Relaxed structures from a DFT study of an O vacancy near the interface of SiO2 on Si(110)

They can include metastable forms and reference structures, such as a clean host or a free molecule. Learned potentials proposed many of the starting structures, and made any amorphous part.

A periodic cell (H6O72Si152, charge +1, net moment 1 μB), relaxed in r2SCAN:
230
Lattice="10.8886 0 0 0 11.5491 0 -0.1241 0.8352 31.0585" pbc="T T T"
Si 1.484 4.045 0.47
Si 1.502 0.286 0.58
Si 7.931 2.137 0.608
Si 2.849 5.996 0.637
Si 7.961 6.066 0.622
Si 1.433 7.866 0.636
Si 2.898 2.173 0.748
Si 2.725 9.836 0.683
Si 6.626 0.192 0.823
Si 6.674 4.116 0.83
Si 6.684 8.021 0.836
Si 8.076 9.911 0.783
Si 9.498 2.184 2.421
Si 0.026 4.096 2.405
Si 9.515 6.028 2.438
Si 0.014 0.278 2.47
Si -0.001 7.939 2.531
Si 9.538 9.893 2.609
Si 4.051 6.021 2.671
Si 3.986 9.869 2.678
Si 5.344 0.232 2.755
Si 4.045 2.196 2.773
Si 5.4 4.103 2.765
Si 5.376 7.971 2.756
Si 8.181 2.184 4.439
Si 8.187 6.032 4.447
Si 1.288 0.276 4.49
Si 1.281 4.121 4.452
Si 2.654 6.032 4.545
Si 1.292 7.959 4.52
Si 8.178 9.886 4.549
Si 6.809 0.265 4.573
Si 2.636 2.195 4.608
Si 6.827 4.118 4.589
Si 6.816 7.963 4.589
Si 2.637 9.886 4.572
Si 10.853 0.27 6.446
Si 9.491 2.2 6.412
Si 10.849 4.122 6.413
Si 9.49 6.054 6.423
Si 5.423 0.273 6.484
Si 4.05 2.207 6.492
Si 5.43 4.121 6.487
Si 4.049 6.048 6.458
Si 5.423 7.967 6.49
Si 10.854 7.965 6.469
Si 4.048 9.902 6.471
Si 9.497 9.9 6.492
Si 1.333 0.287 8.379
Si 6.766 0.287 8.416
Si 2.699 2.207 8.412
Si 8.136 2.204 8.356
Si 1.328 4.137 8.353
Si 6.77 4.137 8.414
Si 2.701 6.054 8.39
Si 8.133 6.057 8.361
Si 1.335 7.986 8.398
Si 6.763 7.987 8.426
Si 2.704 9.904 8.41
Si 8.133 9.902 8.417
Si -0.025 0.286 10.314
Si 5.416 0.288 10.349
Si 4.047 2.22 10.342
Si 9.495 2.219 10.286
Si -0.029 4.142 10.286
Si 5.415 4.141 10.34
Si 4.049 6.074 10.328
Si 9.496 6.077 10.288
Si -0.019 7.991 10.336
Si 9.497 9.918 10.343
Si 5.418 7.992 10.362
Si 4.048 9.92 10.355
Si 8.137 2.221 12.218
Si 1.326 4.163 12.221
Si 8.144 6.083 12.218
Si 2.678 2.22 12.256
Si 6.779 4.161 12.258
Si 2.694 6.082 12.252
Si 1.324 8.012 12.288
Si 6.778 8.017 12.296
Si 2.697 9.925 12.294
Si 8.155 9.924 12.286
Si 1.32 11.845 12.256
Si 6.778 11.844 12.273
Si 9.515 2.231 14.121
Si -0.029 4.16 14.145
Si 9.496 6.103 14.142
Si 4.065 2.223 14.154
Si 5.405 4.152 14.175
Si 4.07 6.115 14.167
Si -0.025 8.021 14.236
Si 5.418 8.032 14.234
Si 9.482 9.936 14.248
Si -0.025 11.848 14.195
Si 5.418 11.856 14.203
Si 4.032 9.942 14.253
Si 1.452 4.156 15.98
Si 8.065 6.096 15.999
Si 2.768 2.211 16.096
Si 8.209 2.242 16.055
Si 6.776 4.139 16.081
Si 2.699 6.121 16.067
Si 1.334 11.892 16.127
Si 6.772 11.908 16.134
Si 1.276 8.032 16.223
Si 6.704 8.037 16.221
Si 2.685 9.944 16.22
Si 8.074 9.961 16.163
Si 9.486 5.999 17.826
Si 9.64 2.379 17.95
Si 0.164 4.254 17.879
Si 5.437 4.153 18.035
Si 4.02 6.036 18.002
Si 4.098 2.232 18.052
Si 10.629 8.035 18.075
Si 9.389 10.082 18.107
Si -0.017 11.882 18.071
Si 5.475 11.873 18.113
Si 5.293 7.979 18.186
Si 4.022 10.024 18.21
O 8.559 5.543 19.117
H 3.178 2.26 19.228
O 8.576 2.778 19.153
O 0.989 4.394 19.311
O 3.081 6 19.348
O 6.354 4.156 19.411
O 0.902 11.667 19.422
O 8.615 10.391 19.546
O 6.426 11.852 19.466
O 6.124 7.712 19.599
O 3.137 10.294 19.582
Si 7.941 4.169 19.716
Si 1.897 5.371 20.243
Si 0.264 7.954 20.35
Si 1.777 10.69 20.384
Si 7.421 11.035 20.471
O 1.027 6.598 20.834
O 1.04 9.309 20.777
H 9.833 7.978 21.009
Si 6.122 8.222 21.132
O 6.671 9.743 21.125
O 8.298 4.162 21.258
O 2.502 4.524 21.461
O 4.631 8.246 21.781
O 1.98 11.47 21.766
O 6.985 7.227 22.095
O 4.971 3.987 22.324
O 3.12 2.109 22.375
Si 7.675 0.757 22.518
Si 3.377 3.7 22.514
O 6.606 1.977 22.629
Si 8.749 4.599 22.725
O 9.185 6.163 22.815
Si 2.117 0.989 22.968
O 9.116 1.27 23.057
O 10.015 3.735 23.201
Si 6.106 3.356 23.313
Si 8.098 7.272 23.29
O 0.743 1.692 23.449
Si 4.451 8.358 23.391
O 8.431 8.859 23.472
O 7.398 4.3 23.589
O 7.142 11.204 23.569
Si 10.171 2.241 23.813
O 3.187 9.271 23.765
O 2.97 4.066 24.047
O 4.154 6.873 23.99
O 5.818 8.989 24.015
Si 7.25 9.74 24.197
O 2.72 11.779 24.27
H 0.353 9.249 24.621
O 0.785 10.105 24.62
O 5.362 3.179 24.756
O 7.806 6.823 24.84
Si 2.388 10.268 24.762
Si 3.95 3.764 25.312
O 9.889 2.384 25.421
Si 3.653 6.661 25.521
O 2.041 6.878 25.643
O 7.581 9.936 25.767
O 10.303 7.088 25.867
Si 8.817 6.423 26.047
O 9.057 4.822 26.069
O 4.1 5.199 26.063
H 6.63 0.708 26.294
O 3.301 2.656 26.28
O 2.862 9.994 26.293
O 4.389 7.822 26.362
Si 9.412 3.348 26.641
Si 0.813 6.972 26.688
Si 6.752 10.89 26.796
O 5.302 10.251 27.012
Si 4.068 9.243 27.066
O 8.099 2.759 27.394
O 8.173 6.989 27.417
O 1.404 1.243 27.529
O 0.997 8.254 27.645
Si 2.669 2.232 27.69
O 0.845 5.71 27.671
O 10.508 3.473 27.842
O 7.48 10.881 28.242
O 9.883 11.997 28.323
O 2.172 3.572 28.463
Si 0.767 4.37 28.541
O 9.678 9.397 28.487
O 3.75 1.444 28.608
O 3.831 8.841 28.623
O 7.392 4.925 28.718
Si 0.565 12.075 28.707
Si 7.453 3.327 28.762
Si 7.432 6.525 28.766
O 5.922 7.117 28.847
Si 0.354 9.134 28.818
O 5.928 2.823 28.866
O 1.121 10.562 28.894
Si 8.941 10.789 28.87
Si 4.758 7.95 29.612
Si 4.801 2.026 29.684
O 0.701 1.293 30.136
O 8.314 2.882 30.081
O 0.505 4.742 30.105
O 8.301 6.97 30.079
O 0.474 8.463 30.286
O 3.774 6.939 30.418
O 5.516 0.861 30.55
O 8.871 10.874 30.484
O 5.5 8.96 30.635
H 3.551 10.684 30.606
O 3.998 3.005 30.694
H 5.584 5.003 30.764

A periodic cell (H6O72Si152), relaxed in r2SCAN:
230
Lattice="10.8886 0 0 0 11.5491 0 -0.1241 0.8352 31.0585" pbc="T T T"
Si 1.488 4.044 0.478
Si 1.504 0.283 0.59
Si 7.932 2.138 0.616
Si 2.85 5.997 0.644
Si 7.963 6.065 0.629
Si 1.436 7.864 0.644
Si 2.725 9.836 0.691
Si 6.631 0.19 0.827
Si 2.898 2.172 0.755
Si 6.677 4.113 0.835
Si 6.689 8.017 0.842
Si 8.075 9.909 0.791
Si 9.501 2.182 2.427
Si 0.027 4.097 2.411
Si 9.519 6.024 2.442
Si 0.013 0.279 2.475
Si -0.001 7.94 2.536
Si 9.541 9.89 2.613
Si 4.055 6.016 2.675
Si 3.991 9.866 2.683
Si 5.346 0.233 2.757
Si 4.049 2.192 2.776
Si 5.4 4.104 2.769
Si 5.376 7.972 2.758
Si 8.182 2.186 4.446
Si 1.292 0.272 4.495
Si 1.286 4.117 4.459
Si 2.654 6.034 4.549
Si 8.187 6.033 4.452
Si 1.297 7.955 4.524
Si 6.814 0.261 4.575
Si 2.637 2.196 4.61
Si 6.831 4.112 4.59
Si 6.82 7.958 4.589
Si 2.636 9.888 4.574
Si 8.178 9.888 4.552
Si 10.853 0.273 6.449
Si 9.496 2.195 6.417
Si 10.849 4.124 6.417
Si 9.495 6.049 6.425
Si 5.424 0.275 6.483
Si 4.055 2.202 6.492
Si 5.431 4.122 6.487
Si 4.054 6.042 6.458
Si 5.424 7.969 6.489
Si 10.855 7.968 6.47
Si 4.053 9.898 6.47
Si 9.502 9.895 6.493
Si 1.34 0.28 8.378
Si 6.772 0.281 8.414
Si 2.7 2.208 8.41
Si 8.135 2.206 8.357
Si 1.335 4.131 8.353
Si 6.774 4.132 8.412
Si 2.703 6.054 8.389
Si 8.132 6.059 8.361
Si 1.342 7.979 8.394
Si 6.768 7.981 8.423
Si 2.706 9.905 8.408
Si 8.133 9.904 8.415
Si -0.024 0.287 10.309
Si 5.417 0.288 10.344
Si 4.053 2.214 10.338
Si 9.501 2.212 10.282
Si -0.028 4.143 10.283
Si 5.416 4.141 10.337
Si 4.056 6.068 10.324
Si 9.502 6.071 10.283
Si -0.017 7.991 10.33
Si 4.055 9.913 10.349
Si 9.505 9.911 10.336
Si 5.42 7.992 10.357
Si 2.679 2.22 12.249
Si 8.141 2.219 12.213
Si 1.33 4.157 12.216
Si 2.696 6.082 12.247
Si 8.149 6.081 12.215
Si 1.326 11.838 12.248
Si 6.786 4.154 12.251
Si 1.33 8.006 12.28
Si 6.785 8.009 12.288
Si 2.7 9.925 12.285
Si 8.159 9.922 12.278
Si 6.786 11.835 12.264
Si 4.072 2.216 14.144
Si 9.522 2.223 14.115
Si -0.026 4.157 14.14
Si 9.503 6.096 14.136
Si 5.408 4.149 14.167
Si 4.077 6.109 14.16
Si -0.021 8.018 14.228
Si 5.422 8.03 14.226
Si 4.039 9.936 14.241
Si 9.489 9.928 14.237
Si -0.021 11.844 14.186
Si 5.422 11.854 14.192
Si 8.213 2.238 16.048
Si 1.459 4.147 15.972
Si 8.07 6.092 15.996
Si 2.773 2.206 16.085
Si 6.783 4.132 16.071
Si 2.704 6.116 16.06
Si 1.341 11.884 16.118
Si 6.776 11.901 16.124
Si 1.284 8.024 16.212
Si 6.71 8.031 16.212
Si 2.691 9.939 16.21
Si 8.078 9.959 16.154
Si 9.492 5.991 17.819
Si 9.647 2.372 17.94
Si 0.169 4.248 17.868
Si 4.105 2.227 18.041
Si 5.445 4.147 18.021
Si 4.028 6.028 17.992
Si 10.635 8.03 18.065
Si 9.395 10.076 18.095
Si -0.012 11.877 18.059
Si 5.478 11.868 18.102
Si 5.298 7.974 18.176
Si 4.027 10.018 18.201
O 8.573 5.537 19.12
H 3.189 2.26 19.221
O 8.591 2.77 19.156
O 0.993 4.386 19.306
O 3.095 5.987 19.346
O 6.363 4.147 19.401
O 0.902 11.661 19.418
O 8.62 10.386 19.539
O 6.425 11.844 19.463
O 6.127 7.704 19.595
O 3.143 10.29 19.578
Si 7.949 4.161 19.707
Si 1.902 5.364 20.231
Si 0.27 7.947 20.335
Si 1.78 10.683 20.375
Si 7.425 11.027 20.459
O 1.037 6.594 20.826
O 1.045 9.303 20.773
H 9.843 7.968 21.002
Si 6.127 8.216 21.125
O 6.68 9.736 21.123
O 8.29 4.153 21.257
O 2.5 4.518 21.458
O 4.638 8.243 21.78
O 1.978 11.463 21.762
O 6.987 7.221 22.095
O 4.97 3.978 22.321
O 3.117 2.103 22.374
Si 7.675 0.749 22.51
Si 3.375 3.694 22.508
O 6.604 1.967 22.628
Si 8.746 4.59 22.72
O 9.185 6.153 22.814
Si 2.114 0.98 22.963
O 9.113 1.264 23.059
O 10.013 3.727 23.197
Si 6.105 3.346 23.309
Si 8.1 7.265 23.288
O 0.74 1.682 23.448
Si 4.458 8.352 23.388
O 8.436 8.851 23.471
O 7.397 4.29 23.589
O 7.144 11.196 23.564
Si 10.168 2.234 23.814
O 3.195 9.267 23.762
O 2.969 4.061 24.042
O 4.156 6.868 23.988
O 5.825 8.98 24.017
Si 7.255 9.733 24.194
O 2.72 11.772 24.266
H 0.359 9.238 24.624
O 0.79 10.094 24.619
O 5.359 3.172 24.753
O 7.809 6.818 24.839
Si 2.393 10.26 24.76
Si 3.947 3.757 25.309
O 9.889 2.381 25.422
Si 3.652 6.657 25.519
O 2.041 6.877 25.641
O 7.592 9.932 25.762
O 10.304 7.086 25.867
O 9.06 4.818 26.068
O 4.097 5.193 26.058
Si 8.818 6.419 26.05
O 3.298 2.65 26.276
O 2.868 9.988 26.29
H 6.64 12.251 26.29
O 4.39 7.816 26.36
Si 9.413 3.345 26.645
Si 0.814 6.971 26.69
Si 6.761 10.884 26.794
O 5.31 10.244 26.997
Si 4.074 9.238 27.066
O 8.101 2.756 27.397
O 8.173 6.986 27.418
O 1.404 1.241 27.532
O 1 8.251 27.646
Si 2.671 2.229 27.691
O 0.847 5.704 27.666
O 10.511 3.471 27.843
O 7.485 10.873 28.239
O 9.885 11.993 28.328
O 2.176 3.573 28.456
Si 0.77 4.369 28.545
O 9.683 9.395 28.483
O 3.756 1.442 28.604
O 3.84 8.84 28.621
O 7.393 4.923 28.707
Si 0.567 12.074 28.714
Si 7.452 3.325 28.767
Si 7.433 6.522 28.771
O 5.923 7.114 28.844
Si 0.358 9.132 28.822
O 5.926 2.823 28.862
O 1.125 10.56 28.888
Si 8.944 10.784 28.876
Si 4.762 7.949 29.618
Si 4.802 2.025 29.688
O 0.706 1.292 30.138
O 8.313 2.881 30.082
O 0.511 4.744 30.105
O 8.303 6.963 30.08
O 0.477 8.464 30.288
O 3.774 6.941 30.418
O 5.522 0.862 30.548
O 8.872 10.864 30.486
O 5.509 8.961 30.632
H 3.546 10.679 30.61
O 3.992 3.003 30.691
H 5.591 5.005 30.765

A periodic cell (H6O72Si152, charge +2), relaxed in r2SCAN:
230
Lattice="10.8886 0 0 0 11.5491 0 -0.1241 0.8352 31.0585" pbc="T T T"
Si 1.538 4.159 0.529
Si 1.521 0.368 0.635
Si 7.915 2.192 0.671
Si 2.864 6.113 0.653
Si 7.962 6.113 0.654
Si 1.403 7.946 0.661
Si 2.715 9.904 0.704
Si 2.918 2.255 0.76
Si 8.021 9.99 0.78
Si 6.591 0.258 0.889
Si 6.663 4.173 0.862
Si 6.696 8.071 0.859
Si 9.508 2.24 2.445
Si 0.036 4.155 2.426
Si 0.022 0.343 2.494
Si 9.525 6.074 2.451
Si 9.56 9.949 2.55
Si -0.003 7.991 2.554
Si 4.06 6.095 2.68
Si 3.984 9.918 2.691
Si 5.308 0.301 2.795
Si 4.037 2.266 2.795
Si 5.388 4.171 2.788
Si 5.379 8.035 2.766
Si 8.181 2.234 4.45
Si 1.297 0.316 4.505
Si 1.285 4.166 4.471
Si 2.651 6.082 4.546
Si 8.19 6.076 4.453
Si 1.296 7.999 4.532
Si 8.187 9.937 4.5
Si 6.82 0.306 4.571
Si 2.626 2.247 4.62
Si 6.834 4.161 4.595
Si 6.837 8.008 4.579
Si 2.632 9.928 4.578
Si 10.852 0.305 6.444
Si 9.501 2.229 6.412
Si 10.847 4.16 6.42
Si 4.064 6.075 6.443
Si 9.497 6.082 6.422
Si 5.429 0.305 6.473
Si 4.063 2.233 6.484
Si 5.433 4.154 6.483
Si 5.432 8.001 6.473
Si 10.85 8 6.464
Si 4.063 9.927 6.457
Si 9.505 9.929 6.451
Si 8.138 2.225 8.342
Si 1.344 4.15 8.342
Si 1.35 0.298 8.36
Si 6.78 0.299 8.392
Si 2.704 2.225 8.396
Si 6.781 4.149 8.401
Si 2.708 6.073 8.368
Si 8.133 6.076 8.351
Si 1.35 7.996 8.373
Si 6.777 7.998 8.402
Si 2.71 9.922 8.386
Si 8.135 9.922 8.368
Si -0.016 0.292 10.282
Si 5.422 0.294 10.313
Si 4.061 2.218 10.318
Si 9.514 2.218 10.255
Si -0.02 4.147 10.267
Si 5.417 4.144 10.316
Si 4.065 6.07 10.297
Si 9.509 6.071 10.266
Si -0.011 7.99 10.298
Si 5.423 7.995 10.329
Si 4.065 9.918 10.318
Si 9.52 9.914 10.275
Si 2.689 2.212 12.227
Si 8.152 2.218 12.177
Si 1.342 4.147 12.197
Si 6.79 4.137 12.223
Si 2.707 6.066 12.216
Si 8.15 6.061 12.192
Si 1.344 7.987 12.236
Si 6.801 7.998 12.247
Si 2.702 9.914 12.241
Si 8.168 9.911 12.199
Si 1.338 11.833 12.217
Si 6.804 11.829 12.216
Si 4.076 2.187 14.126
Si 9.531 2.221 14.078
Si 0.009 4.143 14.135
Si 5.424 4.113 14.143
Si 4.104 6.07 14.117
Si 9.504 6.058 14.112
Si 9.521 9.9 14.125
Si -0.027 11.84 14.137
Si 5.433 11.831 14.13
Si -0.019 7.967 14.165
Si 5.421 8.004 14.171
Si 4.046 9.917 14.186
Si 8.23 2.213 16.013
Si 1.505 4.126 15.983
Si 8.095 6.037 15.998
Si 8.106 9.914 16.006
Si 6.807 11.865 16.041
Si 2.786 2.157 16.079
Si 6.786 4.097 16.059
Si 2.794 6.091 16.051
Si 1.313 7.934 16.119
Si 6.745 7.995 16.137
Si 2.597 9.904 16.077
Si 1.294 11.869 16.09
Si 9.515 5.89 17.826
Si 9.648 2.303 17.915
Si 0.214 4.162 17.882
Si 9.479 9.88 17.877
Si 5.412 11.765 17.928
Si 4.13 2.187 18.042
Si 5.47 4.114 18.028
Si 4.105 6.032 18.037
Si 10.729 7.896 17.983
Si 5.269 8.085 18.033
Si 3.873 10.015 18.028
Si -0.061 11.793 18.041
O 8.57 2.713 19.107
H 3.24 2.164 19.241
O 8.599 5.482 19.161
O 1.072 4.321 19.308
O 3.118 6.026 19.349
O 8.563 9.867 19.298
O 6.323 11.326 19.296
O 6.368 4.123 19.424
O 0.828 11.585 19.42
O 3.096 10.242 19.481
O 6.25 8.455 19.593
Si 7.958 4.089 19.702
Si 7.091 10.049 19.83
Si 1.946 5.338 20.22
Si 0.282 7.878 20.28
Si 1.753 10.615 20.328
O 1.032 6.531 20.817
O 1.049 9.226 20.756
H 9.842 7.891 20.935
O 8.274 4.006 21.262
Si 6.175 8.29 21.309
O 6.896 9.765 21.425
O 2.614 4.554 21.455
O 2.007 11.377 21.723
O 4.641 8.211 21.78
O 7.025 7.143 22.068
O 2.927 2.106 22.363
O 4.969 3.731 22.428
Si 3.337 3.647 22.546
Si 8.728 4.396 22.727
O 9.196 5.969 22.803
Si 2.027 0.901 22.921
O 9.936 3.487 23.245
Si 8.154 7.098 23.272
O 0.585 1.439 23.416
Si 4.375 8.317 23.391
O 6.384 1.7 23.471
Si 6.01 3.302 23.587
O 7.388 4.143 23.614
O 8.439 8.723 23.553
O 8.933 1.07 23.831
O 3.185 9.291 23.776
O 5.808 8.926 23.925
O 4.071 6.856 24.007
Si 10.181 2.111 24.06
O 2.926 4.082 24.06
O 2.68 11.769 24.244
Si 7.467 1.064 24.481
H 0.402 9.151 24.511
Si 7.253 9.29 24.489
O 0.749 10.042 24.593
O 7.788 6.683 24.812
Si 2.338 10.278 24.762
O 7.131 10.988 24.905
O 5.318 3.531 25.027
Si 3.797 3.909 25.423
Si 3.519 6.791 25.55
O 10.173 2.448 25.65
O 1.941 7.154 25.608
H 7.366 1.673 25.799
O 10.239 7.135 25.861
O 9.13 4.794 26.065
Si 8.809 6.371 26.074
O 7.404 9.016 26.084
O 3.792 5.34 26.183
O 3.205 2.728 26.32
O 4.359 7.955 26.294
O 2.798 10.076 26.305
Si 6.823 10.419 26.632
Si 0.745 7.077 26.704
Si 9.522 3.401 26.798
O 5.263 10.413 26.835
Si 4.029 9.354 27.046
O 8.187 6.899 27.448
O 8.175 2.813 27.475
O 1.385 1.335 27.594
O 0.925 5.752 27.577
O 0.878 8.315 27.712
Si 2.653 2.308 27.77
O 7.595 11.149 27.781
O 10.525 3.613 28.037
O 9.884 12.15 28.332
O 2.211 3.663 28.542
O 9.591 9.539 28.461
O 3.744 1.485 28.632
Si 0.841 4.519 28.611
O 3.911 8.98 28.598
O 5.949 2.775 28.845
Si 7.451 3.344 28.828
O 7.294 4.934 28.765
Si 7.402 6.525 28.807
O 5.92 7.198 28.799
Si 8.887 10.964 28.771
Si 0.553 12.17 28.774
Si 0.252 9.231 28.871
O 1.058 10.636 28.903
Si 4.784 8.036 29.615
Si 4.808 2.048 29.717
O 8.31 2.922 30.139
O 0.588 4.986 30.13
O 8.282 6.993 30.089
O 0.674 1.363 30.198
O 0.35 8.59 30.342
O 8.526 11.033 30.314
O 3.755 7.061 30.388
O 5.511 0.887 30.587
O 5.558 9.034 30.608
H 3.522 10.731 30.61
O 4.023 3.061 30.7
H 5.578 5.074 30.789

A periodic cell (H6O72Si152, charge +2), relaxed in r2SCAN:
230
Lattice="10.8886 0 0 0 11.5491 0 -0.1241 0.8352 31.0585" pbc="T T T"
Si 1.565 4.206 0.542
Si 1.52 0.396 0.636
Si 7.93 2.218 0.622
Si 7.985 6.129 0.625
Si 2.877 6.167 0.666
Si 1.408 7.984 0.709
Si 2.725 9.935 0.714
Si 2.924 2.284 0.753
Si 6.679 4.195 0.839
Si 8.046 10.002 0.818
Si 6.618 0.281 0.86
Si 6.724 8.085 0.879
Si 9.52 2.26 2.419
Si 0.054 4.173 2.429
Si 9.536 6.087 2.443
Si 0.034 0.363 2.503
Si -0.004 8.011 2.584
Si 9.569 9.972 2.591
Si 4.084 6.107 2.681
Si 4.003 9.933 2.695
Si 5.331 0.314 2.774
Si 4.05 2.274 2.786
Si 5.406 4.179 2.772
Si 5.397 8.046 2.778
Si 8.194 2.241 4.435
Si 8.199 6.08 4.449
Si 1.311 0.325 4.512
Si 1.297 4.171 4.474
Si 2.665 6.085 4.543
Si 1.311 8.004 4.546
Si 8.192 9.948 4.526
Si 6.827 0.316 4.567
Si 2.643 2.253 4.619
Si 6.844 4.163 4.586
Si 6.849 8.013 4.593
Si 2.647 9.936 4.581
Si -0.026 0.303 6.45
Si 9.509 2.224 6.405
Si 10.856 4.155 6.421
Si 4.072 6.07 6.443
Si 9.505 6.077 6.423
Si 5.436 0.304 6.473
Si 4.071 2.231 6.487
Si 5.444 4.15 6.479
Si 5.439 7.996 6.481
Si 10.86 7.996 6.474
Si 4.071 9.924 6.465
Si 9.516 9.927 6.467
Si 8.145 2.211 8.34
Si 1.347 4.136 8.345
Si 1.357 0.286 8.368
Si 6.785 0.287 8.396
Si 2.71 2.214 8.398
Si 6.789 4.136 8.399
Si 2.714 6.058 8.367
Si 8.141 6.063 8.355
Si 1.357 7.982 8.383
Si 6.782 7.984 8.41
Si 2.716 9.908 8.396
Si 8.14 9.909 8.378
Si 4.065 2.198 10.319
Si 9.516 2.193 10.259
Si -0.018 4.124 10.271
Si 5.426 4.121 10.315
Si 4.068 6.046 10.294
Si 9.513 6.05 10.276
Si -0.008 7.97 10.307
Si 5.426 7.97 10.335
Si 4.068 9.893 10.331
Si 9.521 9.892 10.284
Si -0.012 11.817 10.288
Si 5.421 11.82 10.317
Si 2.689 2.18 12.227
Si 8.151 2.176 12.181
Si 1.34 4.114 12.201
Si 6.798 4.106 12.224
Si 2.705 6.035 12.208
Si 8.155 6.035 12.206
Si 1.346 7.959 12.247
Si 8.161 9.878 12.201
Si 1.342 11.799 12.223
Si 6.797 11.795 12.223
Si 6.795 7.963 12.258
Si 2.708 9.882 12.262
Si 4.077 2.15 14.125
Si 9.528 2.161 14.084
Si -0.023 4.09 14.122
Si 5.42 4.079 14.135
Si 4.091 6.03 14.11
Si 9.508 6.027 14.132
Si 9.511 9.863 14.124
Si -0.013 11.784 14.15
Si 5.431 11.792 14.146
Si -0.015 7.944 14.179
Si 5.424 7.957 14.19
Si 4.054 9.872 14.214
Si 8.229 2.174 16.022
Si 1.441 4.051 15.968
Si 6.786 4.056 16.044
Si 2.707 6.004 15.991
Si 8.097 5.997 16.019
Si 8.089 9.86 16.001
Si 2.762 2.115 16.06
Si 1.316 7.91 16.138
Si 1.324 11.792 16.103
Si 6.809 11.827 16.062
Si 6.729 7.938 16.166
Si 2.681 9.845 16.164
Si 9.486 9.847 17.844
Si 9.633 2.262 17.937
Si 0.198 4.115 17.903
Si 9.505 5.844 17.863
Si 4 5.941 17.925
Si 4.091 2.172 18.017
Si 5.448 4.081 17.986
Si 10.723 7.859 18.004
Si -0.05 11.755 18.039
Si 5.42 11.797 17.961
Si 5.284 7.873 18.096
Si 3.996 9.938 18.162
O 8.561 2.651 19.145
H 3.215 2.146 19.227
O 8.626 5.407 19.212
O 1.043 4.264 19.337
O 3.088 5.942 19.297
O 8.493 9.864 19.258
O 6.349 4.085 19.379
O 0.847 11.534 19.407
O 6.404 11.624 19.397
O 6.087 7.517 19.548
O 3.151 10.242 19.563
Si 7.926 4.032 19.72
Si 7.135 10.319 19.865
Si 1.934 5.299 20.218
Si 0.3 7.867 20.293
Si 1.772 10.606 20.357
O 1.039 6.509 20.808
O 1.078 9.209 20.775
H 9.857 7.895 20.931
Si 6.045 7.902 21.099
O 6.607 9.482 21.089
O 8.156 3.926 21.301
O 2.608 4.547 21.473
O 1.955 11.424 21.732
O 4.576 8.003 21.766
O 6.953 6.962 22.057
O 2.964 2.123 22.401
O 4.968 3.835 22.51
Si 3.338 3.677 22.588
Si 8.708 4.41 22.71
O 9.217 5.956 22.731
Si 2.038 0.927 22.948
O 9.915 3.49 23.215
Si 8.141 7.067 23.184
O 8.475 8.671 23.213
Si 4.426 8.235 23.368
O 7.188 10.984 23.354
O 0.61 1.488 23.49
O 6.397 1.891 23.565
Si 6.016 3.481 23.688
O 7.403 4.289 23.68
O 3.276 9.274 23.754
O 5.868 8.806 23.889
Si 7.313 9.493 23.982
Si 7.436 0.827 24.076
O 8.963 1.193 24.107
Si 10.244 2.22 24.149
O 2.897 4.089 24.1
O 4.072 6.813 24.06
O 2.719 11.756 24.228
H 0.463 9.118 24.52
O 0.818 10.01 24.547
Si 2.406 10.249 24.725
O 7.86 6.806 24.772
O 5.308 3.661 25.117
Si 3.753 3.944 25.477
Si 3.506 6.803 25.589
O 1.938 7.214 25.624
O 7.72 9.733 25.553
H 6.999 12.086 25.645
O 10.316 2.664 25.697
O 10.249 7.255 25.932
O 9.113 4.933 26.146
Si 8.801 6.513 26.074
O 3.19 2.723 26.338
O 3.692 5.354 26.261
O 4.385 7.926 26.341
O 2.86 10.08 26.276
O 5.363 10.376 26.629
Si 6.902 10.671 26.556
Si 0.764 7.127 26.741
Si 9.518 3.522 26.826
Si 4.112 9.376 26.999
O 8.152 2.833 27.384
O 8.064 7.097 27.38
O 1.35 1.351 27.615
O 0.911 5.765 27.564
Si 2.622 2.319 27.788
O 0.966 8.323 27.789
O 7.539 11.029 27.942
O 10.449 3.69 28.128
O 9.856 12.122 28.34
O 9.631 9.508 28.48
O 3.728 1.509 28.644
O 2.169 3.674 28.552
Si 0.82 4.564 28.636
O 7.35 4.988 28.644
O 4.033 9.123 28.576
Si 7.434 3.39 28.75
O 5.919 2.85 28.792
Si 7.386 6.586 28.764
O 5.888 7.202 28.837
Si 8.906 10.912 28.828
Si 0.523 12.182 28.795
Si 0.291 9.24 28.917
O 1.064 10.662 28.948
Si 4.797 8.116 29.619
Si 4.814 2.093 29.696
O 8.275 2.958 30.072
O 0.61 5.06 30.149
O 8.283 7.014 30.052
O 0.636 1.386 30.216
O 3.712 7.182 30.366
O 0.36 8.611 30.393
O 8.638 10.992 30.388
O 5.553 0.936 30.543
O 5.59 9.076 30.631
H 3.531 10.744 30.62
O 4.035 3.092 30.697
H 5.601 5.104 30.757
